β-Si₃N₄ [No. 176], Ta incorporated on the Si sublattice (Ta_Si), charge -1, atom: N with 2 Si at 1.66 to 1.69 Å and 1 Ta at 1.95 Å, 1.9 Å from the defect by HSE06 ΔSCF on r²SCAN geometries (remark: such values missed their lab check; the ground state's spin is unsure) -> ΔE_B(N 1s) relative to the same site in the perfect lattice -1.63 eV, N 1s core-level binding energy shift relative to the average over N sites in the perfect crystal -1.52 eV
Q³ α-cristobalite SiO₂(101) surface (4.9 SiOH nm⁻²), band of the antisymmetric Mo-Cl stretch of Cl bonded to Mo (the higher in wavenumber of 2 such; one mode per cell) at the reacting site before the step O-MoCl4* + AlMe3 → O-MoMeCl3* + AlMe2Cl (earlier: MoCl5 binds at O-H and loses Cl as HCl), 1.6 nm² supercell by GGA-PBEsol (remark: such values missed their lab check in r2SCAN+rVV10) -> harmonic frequency 435 cm-1
hydroxylated (010) surface of β-Ga₂O₃ with OH densities of 5.8 nm⁻² (terminal) and 5.8 nm⁻² (bridging), surface O atom (bonded to H and Ga, and to Hf of the adsorbate; 0.1 Å below the adsorbate-free surface's top heavy atom; one of 2 alike) beside reacted Hf(NMe2)4 (turned into C8H26HfN4 (with H2 from the slab, on O)), surface concentration Γ = 0.73 nm⁻² by r²SCAN ΔSCF on r²SCAN+rVV10 geometries (remark: its lab check passed, but had no case like this; other products may be lower) -> BE(O 1s) relative to E_vac of the surface prior to adsorption (single-line experimental calibration) 537.02 eV, O 1s core-level shift with respect to the substrate line 1.28 eV, O 1s CLS in the initial-state approximation, relative to the substrate peak 0.59 eV, final-state (screening) contribution to the O 1s binding energy shift from the substrate line 0.69 eV
the reaction CH3CH2I* → C2H5* + I* on Ir(111) precovered with 1.9 hfac per nm², 1.61 nm² cell, hfac: hexafluoroacetylacetonate by r²SCAN+rVV10//rev-vdW-DF2 (remark: the same calculation in rev-vdW-DF2 missed its lab check on clean surfaces' barriers; further bonds break past the saddle) -> E_TS − E_IS, with the adsorbed reactant as initial state 0.37 eV, reverse barrier height, E_b,rev, from products at infinite separation on the surface 1.58 eV
Ru [No. 194], decohesion at a (0001) layer of lead atoms substituting for ruthenium, lead sheet concentration 3.95/nm², equivalent to 1 in every 4 primitive planar cells, neutral supercell, split at an interlayer distance of 2.13 Å by r²SCAN (remark: r2SCAN probably overstates the clean faces' magnetism) -> energy per unit area to pull the two half-crystals rigidly apart by 2.2 Å 3.924 J m-2, energy per unit area to pull the two halves far apart without relaxation 4.286 J m-2
Si, Ni interstitial neighboring substitutional Se (Niᵢ–Se_Si), most stable configuration of each charge state by HSE (remark: it may have changed its form) -> E_f(ε) − E_f(0) for charge state q = 0, biaxial strain ε = -2% in the (001) plane, most favorable orientation -90 meV
perovskite KTaO3, (111) film at 0% biaxial strain, space group Pm-3m, pseudocubic axes a ≤ b ≤ c by GGA-PBEsol (remark: the same calculation in PBEsol on the r2SCAN+rVV10 structure missed its lab check) -> a-axis high-frequency permittivity ε_∞ 5.47, clamped-ion permittivity along the b axis 5.47, optical permittivity ε_∞ along c 5.47
a single Zn adatom at a B step (with a triangular microfacet) of Al(111) by transition-state theory on r²SCAN+rVV10 (remark: this method missed its lab check on barriers; the prefactor is assumed, and may be tenfold off; only a scale, as the barrier is under 3 kT) -> interlayer mass-transport rate per path, exchange mechanism, downward, at 25 °C 1e+12 s⁻¹, interlayer mass-transport rate per path, exchange mechanism, downward, at 100 °C 1.1e+12 s⁻¹, interlayer mass-transport rate per path, exchange mechanism, downward, at 250 °C 1.3e+12 s⁻¹, interlayer mass-transport rate per path, exchange mechanism, downward, at 400 °C 1.4e+12 s⁻¹
bare (110) surface of rutile SnO₂, O atom (in C2H3O2; bonded to C, and to Sn of the surface; one of 2 alike) of reacted acetic acid (split into C2H3O2 (on Sn) and H (on O)), surface concentration Γ = 0.78 nm⁻² by r²SCAN ΔSCF on r²SCAN+rVV10 geometries (remark: not checked against measurements; other products may be lower) -> ΔBE(O 1s) vs. O bonded to C in AcOH(g) 0.41 eV, initial-state contribution to the oxygen 1s chemical shift from oxygen bonded to carbon in AcOH vapour 2.36 eV, core-hole screening part of the O 1s CLS relative to O bonded to C in an isolated AcOH molecule -1.95 eV
amorphous Ga-Zn oxide (Ga:Zn = 1:5), Zn atom (bonded to 4 O; 3.42 Å from the defect) at an O vacancy with one H 2.3 Å away (charge -1; as H on metal; the missing O was bonded to 2 Ga and 1 Zn; the metals nearest to the vacant site are Ga at 1.6 Å, Ga at 1.8 Å, Zn at 2.5 Å, Zn at 2.9 Å and Zn at 3.3 Å) by r²SCAN (remark: not checked against measurements; a learned potential made the glass; metals trap two of the electrons, and in HSE06 such forms are almost never as stable as charge +1; without the cell's charged background, about 0.2 eV higher per unit of positive charge; with the core hole its sign may differ) -> initial-state zinc 1s core-electron binding energy minus its mean value in the film without defects 0.08 eV, initial-state contribution to the Zn 1s binding energy shift, referenced to the same atom with no defect present -0.06 eV
a-In–Ga–Zn–O with cation ratio In:Ga:Zn = 1:1:2, O atom (neighbours Ga at 1.86 Å (which has 4 O), Zn at 2.06 Å (4 O), In at 2.12 Å (6 O), In at 2.23 Å (6 O)), defect-free, melt-quenched sample 5, broadened by 1 eV, energy scale aligned to the experimental peak of ZnO by LAK with a full core hole on r²SCAN geometries (remark: not checked against measurements; a learned potential made the glass) -> maximum cross-section σ_max of the 1st of 2 O K-edge absorption peaks 1.19 Mb, O K-edge absorption cross section at the 2nd of 2 peaks 0.85 Mb
a-Al₂O₃ on a-SiO₂, O atom (bonded to 3 Al at 1.71 to 1.84 Å; 2.3 Å from the defect's centre; 2.8 Å into the amorphous Al2O3 from the interface) at an O vacancy (charge +2; 2.6 Å into the amorphous Al2O3 from the interface) in a stack by PBEsol ΔSCF on HSE06 geometries (remark: atoms' shifts narrowly missed their lab check; one small model of the interface) -> screening contribution to the O 1s binding-energy shift with respect to the average inside the a-Al₂O₃ without the defect -0.08 eV
cubic diamond (C), substitutional Ni (Ni_C), charge +1, spin 1/2, about C2v symmetry, nucleus: Ni with 4 C at 1.75 to 1.78 Å, part of the defect and with the most spin by DD-PBE0 on HSE06 geometries (remark: transition-metal guests' couplings missed their lab check; the orbital term is left out, and may be large) -> ⁶¹Ni anisotropic hyperfine interaction constant b (A_∥ = a + 2b) -46.5 MHz
clean Ge(100)-p(2×2) with buckled dimers, Zr atom (in Cl3Zr; bonded to 3 Cl, and to 3 Ge of the surface) of the adsorbed product of the step ZrCl4 → ZrCl3* + Cl*, surface concentration Γ = 0.78 nm⁻² by r²SCAN ΔSCF on r²SCAN+rVV10 geometries (remark: not checked against measurements; the product may have lower forms; less sure for a transition metal in a compound) -> Zr 3d5/2 XPS shift due to initial-state effects, relative to Zr with 4 bonded Cl neighbors in ZrCl₄ vapor -0.96 eV
GaAs(110) slab with a single H adsorbed on every top-layer As and a single OH on every top-layer Ga, band of the Mo-Cl stretch of Cl bonded to Mo (mixed with the skeletal bend at Mo bonded to Cl and three O; one mode per cell) at the reacting site after the step O-H* + MoO2Cl2 → O-MoO2Cl* + HCl, 1.4 nm² supercell by GGA-PBEsol (remark: not checked against measurements; the product may have lower forms) -> I_IR per cell (E ⊥ surface) 32 km/mol
reaction Cu(hfac)(vtms)* → Cu(CF3C(O)CC(CF3)O)(vtms)* + H* on Al-terminated θ-CuAl2(001) precovered with 1.6 hfac per nm², 1.83 nm² cell, hfac: hexafluoroacetylacetonate, vtms: vinyltrimethylsilane, SiC5H12 by harmonic transition-state theory on RPBE//rev-vdW-DF2 (remark: the surface itself rearranges; the layer rearranges into a higher form than its reference, and a lower one may exist; may be too fast, as any rise to the separated fragments isn't counted; the reactant is unbound in this method, so this means little) -> log10 of the rate constant of the forward reaction in s⁻¹ at 200 °C -15.1, log10 of the rate constant of the forward reaction in s⁻¹ at 300 °C -10.2, log10 of the rate constant of the forward reaction in s⁻¹ at 400 °C -6.8
H₃PO₄-promoted aqueous-phase hydrolysis of the Si-Ge linkage in the Si(OH)₃-GeH₃ cluster representing SiGe, associative attack at 1 molar etchant, with 3 more water molecules included explicitly by PBE0-D3(BJ)/SMD//B3LYP-D4 (remark: this method missed its lab check) -> ΔG of the reactant complex vs. separated reactants (25 °C) 8.7 kJ/mol, ΔG_TS1 relative to the sum of the isolated reactants (Si–O bond making, T = 25 °C) 67.7 kJ/mol, Gibbs free energy of the first intermediate (adduct) relative to the separated reactants at 25 °C 65.5 kJ/mol, Gibbs free energy of TS2 (Si–Ge bond cleavage with H transfer) relative to the separated reactants at 25 °C 84.9 kJ/mol, Gibbs free energy of the second intermediate (bond cleaved, new group on the central atom) relative to the separated reactants at 25 °C 61.8 kJ/mol, Gibbs free energy change at 25 °C from the separated reactants to the third transition state (2 H transfers) 57.7 kJ/mol
bilayer of GaSe-type GaInS2 (S-In-Ga-S from the bottom) on SnSe2 in AbC BccB stacking, stacking notation starts at the bottom, capitals mark anions, common in-plane lattice imposed on the layers by HSE06-D3(BJ) on r²SCAN+rVV10 geometries (remark: not checked against measurements) -> potential step (top vacuum minus bottom vacuum) 344.1 mV
HfZrO4 [Pc], Al on Hf's site next to W on Hf's site, polar orthorhombic phase, Hf and Zr in alternate (001) planes, charge 0, spin 1/2, about C1 symmetry, nucleus: Al with 6 O at 1.89 to 2.13 Å, part of the defect, 3.76 Å from the atom with the most spin by PBEsol on HSE06 geometries -> atomic spin population (Voronoi partitioning) 0.000 electrons
gaseous TaHCl3, name: trichlorohydridotantalum by binary-encounter-Bethe (BEB) theory on G0W0 levels//ωB97X-D3(BJ) (remark: not checked against measurements) -> ⟨σ_ion v⟩ for Maxwellian electrons at kT_e = 2 eV 4.5e-16 m³/s, ⟨σ_ion v⟩ for Maxwellian electrons at kT_e = 3 eV 3.4e-15 m³/s, ⟨σ_ion v⟩ for Maxwellian electrons at kT_e = 5 eV 2.2e-14 m³/s, ⟨σ_ion v⟩ for Maxwellian electrons at kT_e = 10 eV 1.1e-13 m³/s
AlN, Mg incorporated on the Al sublattice neighboring Mg incorporated on the Al sublattice (Mg_Al–Mg_Al), charge 0, spin 1, about Cs symmetry, nucleus: Al with 4 N at 1.87 to 1.91 Å, 4.43 Å from the atom with the most spin, mean of 2 alike by PBEsol on HSE06 geometries -> ²⁷Al C_Q 4.32 MHz, atomic spin population (Voronoi partitioning) 0.000 electrons
chlorinated HfO₂(1̄11) (monoclinic) with 2.3 terminal Cl and 6.9 bridging Cl per square nanometre, one impact of a neutral 50 eV Ar atom, projectile launched perpendicular to the surface, aimed to miss chlorine at height 1.1 Å by 0.48 Å and hafnium at depth 0.6 Å by 1.72 Å, 0 K substrate, negative depths lie above the highest host atom by r²SCAN molecular dynamics (remark: one trajectory, not a mean) -> r(projectile–nearest atom) at t = 39.7 fs 2.39 Å, r(projectile–nearest atom) at t = 92.7 fs 2.28 Å, r(projectile–nearest atom) at t = 131.1 fs 2.92 Å, r(projectile–nearest atom) at t = 165.2 fs 3.02 Å, r(projectile–nearest atom) at t = 201.2 fs 3.93 Å
wurtzite GaN with Ca on 16.7% of the cation sites and Hf on 16.7% of the cation sites, (0001) film at 0% biaxial strain, one quasi-random Ga32Ca8Hf8N48 cell by DFT-LDA (remark: not checked against measurements) -> c lattice parameter 5.237 Å
amorphous ternary oxide containing indium and gallium in a mole ratio of 1 to 5, Ga atom (bonded to 4 O; 3.34 Å from the defect) at an O vacancy holding one H (charge +1; as H on metal; the missing O was bonded to 1 In and 2 Ga; nearest metals Ga at 1.7 Å, Ga at 1.8 Å, In at 2.6 Å, Ga at 3.3 Å and In at 3.7 Å) by LAK on r²SCAN geometries (remark: such values missed their lab check; a learned potential made the glass) -> ⁷¹Ga quadrupole coupling constant (C_Q) -15.3 MHz